| Compound | Space group | Case | Method | Remark | Impurity–vacancy binding energy (positive if attractive) [eV] |
|---|---|---|---|---|---|
| trigonal Ni2Al3 | P-3m1 | vacancy-assisted Rh migration, on Al's site, paired with a vacancy of Al | PBEsol on r²SCAN geometries | not checked against measurements; the host rearranges differently round the pair and the lone vacancy; in the lowest pair an atom of Ni has filled the Al vacancy and left its own site empty | 0.53 |
| cubic AuAl2 | Fm-3m | vacancy-assisted Zr migration, on Al's site, paired with a vacancy of Al | optB86b-vdW on r²SCAN geometries | not checked against measurements | 0.20 |
| MoN | Pnma | Nb migration by the vacancy mechanism, on Mo's site, paired with a vacancy of Mo, axes b < c < a | PBEsol on r²SCAN geometries | not checked against measurements; the perfect host can distort, which makes this less sure | 0.16 |
| hexagonal WC | P-6m2 | vacancy-assisted Ti migration, on W's site, paired with a vacancy of W | optB86b-vdW on r²SCAN geometries | not checked against measurements; may not be converged with the cell's size | 0.38 |